Simulation summary

formula & space group & case & method & remark & result \\
\hline
Ba$_2$RuFeO$_6$ & Fm$\bar{3}$m & sulfur dopant on an oxygen site (SO), 1 in 24 & DFT (PBEsol) & not the ground state; doubtful: the cells may be in different spin or electronic states, so their differences needn't come from the stated change & net spin moment of the cell 22.69 μB \\
CsNaMg$_2$Sb$_2$ & C2/m & - & r2SCAN meta-GGA & - & volume 32.5 Å³/atom \\
Mg$_2$YAs$_2$ & P$\bar{3}$m1 & - & DFT-LDA & doubtful: it includes the strain energy of another functional's geometry & energy of formation -0.91 eV/atom \\
HfV$_3$In$_2$C$_2$ & P3m1 & molybdenum dopant on a vanadium site ($\mathrm{Mo_{V}}$) (site 3 of 3), 1 in 12 & DFT (PBEsol) & - & density of states within about 0.4 eV of the Fermi level 0.627 states/eV per atom \\
ScAg$_8$ & I4/mmm & neutral interstitial scandium ($\mathrm{Sc_{i}}$), 27-atom cell, Ag-rich & r2SCAN meta-GGA & - & defect formation energy 4.43 eV \\
Mn$_2$AlO$_6$(10$\bar{1}$0) slab & P$\bar{3}$1m & 8.1 Å film & MACE-MPA-0 (machine-learned potential) & - & surface energy 1.75 J/m2 \\
BaMgAu2Al2 & P-3m1 & - & PET-MAD-S 1.6 (machine-learned potential) & - & volume 23.0 Å³/atom \\
HfCo$_2$B$_2$ & I4/mmm & - & HSE06 hybrid DFT & - & density of states within about 0.4 eV of the Fermi level 0.242 states/eV per atom \\